DFT results

Compound & Space group & Case & Functional & Result \\
\hline
LaEuAg2Cu2Ge4 & C222, no. 21 & in the SrEuAg2Cu2Ge4 lattice & HSE & calculated energy band gap 0.00 eV \\
CdGaSbS & R3m & +1.5% biaxial strain in the (11-20) plane & GGA-PBEsol & atomic volume 27.2 Å^3/atom \\
cubic CuFe$_7$ & #225 & - & HSE & net spin moment 2.67 μB per atom \\
monoclinic WMg$_4$Te$_3$O$_{16}$ & #5 & -2% (001) biaxial strain & HSE & calculated energy band gap 4.31 eV \\
Ca4Mg2As2BiSb & Cm & +1% uniaxial strain along [001] & LAK & calculated energy band gap 1.20 eV \\
tetragonal Zn$_2$AgNaF$_6$ & #123 & - & HSE & density ρ 4.779 g/cm3; average distance from each atom to its closest neighbor 2.177 Å; lattice constant a 4.025 Å; cell parameter along the c axis 8.056 Å; Na-site bond length averaged over the 12 nearest neighbours 2.833 Å \\
tetragonal Cu$_3$FeTi$_4$ & #123 & - & EAM (force field) & B$_0$ 121 GPa \\
Li2HgSiSe4 & Pmn21 & - & r²SCAN & atomic volume 24.2 Å^3/atom \\